First-principles data

| formula | space group | functional | remark | result |
|---|---|---|---|---|
| KFeSe2 | C2/m, no. 12 | hybrid DFT (HSE06) | - | theoretical E_gap 2.14 eV |
| Er3TlB | Pm-3m, no. 221 | DFT (r2SCAN) | 4f moments left out | net magnetization 0.00 Bohr magnetons per atom |